{"formula": "Sr2InSi2", "sg": "P4/mbm, no. 127", "xc": "DFT-r2SCAN", "4d-projected local density of states at the Fermi level per eV per strontium atom": 0.35, "5s-projected local density of states at the Fermi level per eV per indium atom": 0.059, "5p-projected local density of states at the Fermi level per eV per indium atom": 0.26, "3p-projected local density of states at the Fermi level per eV per silicon atom": 0.34}
{"formula": "C8H12N2S4", "sg": "P21/c, no. 14", "xc": "DFT-HSE06", "calculated bandgap [eV]": 4.8}
{"formula": "Tl2Cr2AsS6", "sg": "C2/m, no. 12", "xc": "DFT-r2SCAN", "mean Cr spin moment together with the spin it induces in its surroundings [μ_B]": 2.5}
{"formula": "C26H34Cl4NOPPd", "sg": "P1, no. 1", "xc": "r2SCAN+rVV10 shifted to the HSE06 gap", "n(589 nm) at 41° from the a axis": 1.73, "refractive index n for 589 nm light polarised at 22° to the c axis": 1.84, "principal refractive index at 589 nm (39° from b)": 1.90}
{"formula": "NASICON-type Na4Hf2Ge3O12", "xc": "DFT-r2SCAN", "principal EFG component Vzz at the Hf site [×10²¹ V/m²]": 9.44, "ηQ(Hf)": 0.00, "magnitude of the Hf quadrupole coupling constant [MHz]": 769, "highest NQR transition frequency for Hf [MHz]": 165, "principal EFG component Vzz at the Ge site [×10²¹ V/m²]": 2.51, "ηQ(Ge)": 0.62}
{"formula": "NiAgBi2", "sg": "P-3m1, no. 164", "xc": "DFT-r2SCAN", "absorption cross section per unit volume of a small sphere in water from 400 to 700 nm [μm²/μm³]": 13, "absorption cross section per unit volume of a small sphere in water from 700 to 1350 nm [μm²/μm³]": 3.5}
{"formula": "DyMnO3", "sg": "P63cm", "xc": "r2SCAN+U", "B/G": 2.18, "speed of longitudinal sound waves [km s⁻¹]": 6.20, "transverse sound velocity [km s⁻¹]": 3.31, "Debye-averaged speed of sound [km s⁻¹]": 3.70, "θD [K]": 475, "minimum phonon thermal conductivity [W/m-K]": 1.3}
{"formula": "ZrNbAu", "sg": "P4/nmm, no. 129", "xc": "DFT-r2SCAN", "ε″ (interband, 0.5 eV)": 45, "ε″ (interband, 0.75 eV)": 37, "ε″ (interband, 1 eV)": 26, "ε″ (interband, 1.25 eV)": 24, "ε″ (interband, 1.5 eV)": 25, "ε″ (interband, 2 eV)": 20}
{"formula": "CdNpBr6", "sg": "C2/m, no. 12", "xc": "r2SCAN+rVV10", "Cd 4d orbital occupancy per atom": 10, "normalized first moment of the occupied Cd 4d projected density of states about the VBM [eV]": -7.58, "Np 6d orbital occupancy per atom": 2.2, "Np 5f orbital occupancy per atom": 3.9, "normalized first moment of the occupied Np 5f projected density of states about the VBM [eV]": -0.67, "Br 4p orbital occupancy per atom": 5.3}
{"formula": "Cr4MnGa", "sg": "C2/m, no. 12", "xc": "DFT-r2SCAN", "Cr 3d orbital occupancy per atom": 5.1, "barycentre of the filled part of the Cr 3d band referenced to the Fermi energy [eV]": -2.51, "Mn 3d orbital occupancy per atom": 5.6, "barycentre of the filled part of the Mn 3d band referenced to the Fermi energy [eV]": -3.34, "Ga 4s orbital occupancy per atom": 1.2, "barycentre of the filled part of the Ga 4s band referenced to the Fermi energy [eV]": -7.72}
{"formula": "K2CeTa5O15", "sg": "P4/mbm, no. 127", "xc": "r2SCAN+U", "hydrostatic pressure coefficient of the energy gap [meV/GPa]": -14.1, "calculated dE_g/d ln V [eV]": 2.55, "calculated hydrostatic deformation potential of the lowest direct gap (dE/d ln V) [eV]": 2.12, "K [GPa]": 181}
{"formula": "HfNb3Mo2", "sg": "P4/mmm, no. 123", "xc": "DFT-r2SCAN", "absorption cross section per unit volume of a small sphere in water from 400 to 700 nm [μm²/μm³]": 11, "absorption cross section per unit volume of a small sphere in water from 700 to 1350 nm [μm²/μm³]": 3.9}
{"formula": "CaYAu2", "sg": "P4/mmm, no. 123", "xc": "DFT-r2SCAN", "average volume per atom [Å^3/atom]": 23}
{"formula": "HfTi2AlN", "sg": "P4/mmm, no. 123", "xc": "DFT-r2SCAN", "Hf 5d orbital occupancy per atom": 3.1, "barycentre of the filled part of the Hf 5d band referenced to the Fermi energy [eV]": -2.53, "Ti 3d orbital occupancy per atom": 2.8, "barycentre of the filled part of the Ti 3d band referenced to the Fermi energy [eV]": -2.05, "Al 3p orbital occupancy per atom": 2.5, "barycentre of the filled part of the Al 3p band referenced to the Fermi energy [eV]": -2.64}
{"formula": "Cr2Pd6Au", "sg": "Fmmm, no. 69", "xc": "DFT-r2SCAN", "dNN(Cr–Pd) [Å]": 2.69, "dNN(Pd–Au) [Å]": 2.74, "minimum Pd–Pd interatomic distance [Å]": 2.75}
{"formula": "FeCo2Ni9", "sg": "P4/mmm, no. 123", "xc": "DFT-r2SCAN", "mean Bader charge on iron atoms [e]": 0.52, "mean Bader charge on cobalt atoms [e]": 0.23, "mean Bader charge on nickel atoms [e]": -0.11}